Compound; Space group; System; Theory; Remark; Result
B3CoLaO7; Cmme; (221)-oriented surface, 2 O termination above B, from the bulk band edges; r²SCAN+U; -; electron affinity χ 2.95 eV
N4Ti3V; Cmmm; neutral vanadium vacancy (Vac_V), V-rich; r2SCAN meta-GGA; -; formation energy 2.06 eV
BaO8P2Si; C2/m; O vacancy (VO), Wyckoff position 4i (0.32, 0, 0.88); r²SCAN with HSE06 band edges; further charges may be stable; "(+2/0) CTL above the VBM 2.60 eV; (+2/0) CTL below the CBM 4.79 eV; (0/-2) CTL above the VBM 6.82 eV; (0/-2) CTL below the CBM 0.58 eV"
Ba5Sb4; Cmce; Sb-site O (OSb), on the 8d position, fractional coordinates 0.2, 0, 0; r²SCAN+rVV10 with HSE06 band edges; -; "(+1/0) CTL above the VBM 0.34 eV; (+1/0) CTL below the CBM 0.39 eV; (0/-1) CTL above the VBM 0.44 eV; (0/-1) CTL below the CBM 0.28 eV"
Ca2NiZn; P21/m; (001)-oriented surface, Ca termination above Zn; r2SCAN meta-GGA; -; displacement of surface calcium atoms away from the middle of the slab -0.15 angstrom
MgSeO4; Pnma; interstitial H; r²SCAN with HSE06 band edges; -; "(+1/0) CTL above the VBM 3.28 eV; (+1/0) CTL below the CBM 2.35 eV; (0/-1) CTL above the VBM 3.39 eV; (0/-1) CTL below the CBM 2.24 eV"
B6O18RhSr6Y; R-3; Sr-site Li (LiSr); r²SCAN with HSE06 band edges; further charges may be stable; emission FWHM at 300 K for electron capture in charge state 0 0.72 eV
I6Sn2V; C2/m; -; r²SCAN+U+rVV10; -; "exfoliation energy per unit area 11.6 meV/Å²; E_exf 64 meV per atom; exfoliation energy E_exf referenced to a more stable stacking sequence 12.2 meV/Å²"
Ba3O7Sr4; Immm; (011)-oriented surface, a half layer of O termination above Sr, O, Sr, O and Ba, from the bulk band edges; HSE06 hybrid DFT; -; ionisation energy 4.25 eV
NiPZr4; P4/mcc; (001)-oriented surface, a half layer of NiP termination above 4 Zr; r2SCAN meta-GGA; -; mean of the two principal surface stresses (tension positive) 1.1 N/m
GaN (gallium mononitride); -; C–Ga complex (C_N–Ga_i); HSE06 hybrid DFT; -; "metastable (+2/+1) CTL above the VBM 2.48 eV; metastable (+2/+1) CTL below the CBM 0.72 eV; metastable (+1/0) CTL above the VBM 2.43 eV; metastable (+1/0) CTL below the CBM 0.76 eV"
V2O5; C2/m; Ti on V's site; r²SCAN+rVV10 with HSE06 band edges; -; "unpaired-electron count n_unp at a net charge of +2 1; unpaired-electron count n_unp at a net charge of +1 0.00; unpaired-electron count n_unp at a net charge of -1 0.00"
antiperovskite CCo3Mg; -; (100)-oriented surface, Co2C termination above MgCo and, on the other side, MgCo termination above Co2C; r2SCAN meta-GGA; -; "average surface energy 2.07 J m⁻²; mean direction-averaged surface stress (tensile positive) 2.7 N/m"
Ca4FeN4; Ibca; (001)-oriented surface, N termination above 2 Ca; r2SCAN meta-GGA; -; surface energy per unit area 1.11 J m⁻²
Cs3LiO16Ti7; P1; Ti vacancy (VTi), Wyck. 1a, frac. coords. 0.2 0.1 0.62; r²SCAN with HSE06 band edges; -; "unpaired-electron count n_unp at a net charge of +4 0.00; unpaired-electron count n_unp at a net charge of +3 1; unpaired-electron count n_unp at a net charge of +2 0.00; unpaired-electron count n_unp at a net charge of +1 1; unpaired-electron count n_unp at a net charge of 0 0.00; unpaired-electron count n_unp at a net charge of -1 1"
ordered Cd0.5Zn0.5Se; Pmn21; interstitial H (H_i), growth conditions giving the lowest defect formation energy; r²SCAN+rVV10 with HSE06 band edges; -; formation energy ΔE_f with the Fermi level at the center of the bandgap 1.78 eV